Formula	Space group	System	Functional	Remark	Result
PtCu3	Pmm2, no. 25	-	r2SCAN meta-GGA	doubtful: two programs disagree under PBEsol	D_calc 12.66 g/cc
Hg3SnZnTe5	R3m	-	DFT (PBEsol)	-	D_calc 8.800 g/cc; mean nearest-neighbor separation 2.950 angstrom; a-axis lattice constant 4.206 angstrom; c 52.60 angstrom; Hg-site bond length averaged over the 6 nearest neighbours 3.021 angstrom
CrPd2O6	C2/m, no. 12	spins alternating (001) planes	r2SCAN+rVV10	-	D_calc 5.977 g/cc; mean nearest-neighbor separation 1.965 angstrom
BaCaAl2Bi4	Imma, no. 74	-	DFT (PBEsol)	-	D_calc 7.602 g/cc; mean nearest-neighbor separation 3.095 angstrom; a-axis lattice constant 6.634 angstrom; unit-cell parameter b 6.860 angstrom; c 20.49 angstrom; Al-site bond length averaged over the 12 nearest neighbours 3.302 angstrom
Ta2WSi2C5	P3m1, no. 156	-	DFT (PBEsol)	-	D_calc 8.975 g/cc; mean nearest-neighbor separation 1.968 angstrom; a-axis lattice constant 3.191 angstrom; c 27.78 angstrom; W-site bond length averaged over the 4 nearest neighbours 2.040 angstrom
SrAuSi2	Cmcm	-	r2SCAN meta-GGA	-	D_calc 6.692 g/cc; mean nearest-neighbor separation 2.689 angstrom; a-axis lattice constant 4.518 angstrom; unit-cell parameter b 17.91 angstrom; c 4.180 angstrom; Au-site bond length averaged over the 5 nearest neighbours 2.552 angstrom
ZnPb4S5	R-3m, no. 166	-	r2SCAN meta-GGA	-	D_calc 7.192 g/cc; mean nearest-neighbor separation 2.872 angstrom; a-axis lattice constant 4.079 angstrom; c 50.68 angstrom; Zn-site bond length averaged over the 6 nearest neighbours 2.681 angstrom
La2PtAuGa4Al8	I4/mmm, no. 139	-	r2SCAN meta-GGA	-	D_calc 6.316 g/cc; mean nearest-neighbor separation 2.615 angstrom; a-axis lattice constant 6.106 angstrom; c 16.42 angstrom; Au-site bond length averaged over the 8 nearest neighbours 2.613 angstrom